{"compound": "stibnite Sb2S3", "space_group": "Pnma", "system": "F on S's site, on the 4c site with 3 Sb neighbours at a mean 2.75 Å", "method": "HSE06 hybrid DFT", "distance from the F atom to its nearest neighbour, Sb (charge +1) [Å]": 1.99, "displacement of the F atom from the lattice site (charge +1) [Å]": 0.58, "distance from the F atom to its nearest neighbour, Sb (charge -1) [Å]": 1.99, "displacement of the F atom from the lattice site (charge -1) [Å]": 1.07}
{"compound": "orthorhombic antimony selenide", "system": "F interstitial (F_{i})", "method": "HSE06 hybrid DFT", "distance from the F atom to its nearest neighbour, Sb (charge +1) [Å]": 2.00, "distance from the F atom to its nearest neighbour, Sb (charge -1) [Å]": 2.12}